Computed values

Compound  System  Method  Remark  ¹¹⁹Sn isotropic hyperfine parameter [MHz]  Axial component b of the tin-119 hyperfine tensor (A∥ = A_iso + 2b) [MHz]
tetragonal rutile tin dioxide  defect pair of substitutional Al on the Sn site and substitutional Ga on the Sn site, charge -1, spin 1/2, about Cs symmetry, nucleus: Sn with 6 O at 2.05 to 2.09 Å, 4.79 Å from the atom with the most spin, mean of 2 alike  r2SCAN on HSE06 geometries  the isotropic part lacks core polarization  17.1  -0.70